DFT results

crystal & symmetry & case & functional & remark & result \\
\hline
bismuth oxide (Bi2O3) & Fd-3m & - & rev-vdW-DF2 & - & reciprocal of the direction-averaged inverse hole effective mass 3.131 mₑ \\
Hf2TiS6 & C2/m & (001) in-plane biaxial strain of -1% & PBE+D3(BJ) & doubtful: the gap is so narrow that the bands may be inverted & reciprocal of the direction-averaged inverse hole effective mass 0.341 mₑ \\
Na2WO4 & Fd-3m & +1.6% biaxial strain in the (001) plane & LDA & - & reciprocal of the direction-averaged inverse hole effective mass 4.221 mₑ \\
Li2GeTeO6 & R3 & - & revTPSS & - & reciprocal of the direction-averaged inverse hole effective mass 2.014 mₑ \\
ordered W0.75Mo0.25S2 & P-6m2 & (0001) in-plane biaxial strain of +1.5% & PBE+D3(BJ) & - & reciprocal of the direction-averaged inverse hole effective mass 0.618 mₑ; strain energy E_s 6.790 meV/atom; average in-plane stress (tensile positive) 4.236 GPa \\
InAlO3 & R3m & -3% biaxial strain in the (11-20) plane & r²SCAN+rVV10 & doubtful & reciprocal of the direction-averaged inverse hole effective mass 1.564 mₑ \\
HgZn3S4 & P3m1 & -1.5% biaxial strain in the (0001) plane & PBE & - & reciprocal of the direction-averaged inverse hole effective mass 0.414 mₑ; strain energy E_s 3.963 meV/atom; average in-plane stress (tensile positive) -1.835 GPa \\
hafnium silicate (HfSiO4) & F-43m & - & LDA & doubtful & reciprocal of the direction-averaged inverse hole effective mass 1.924 mₑ \\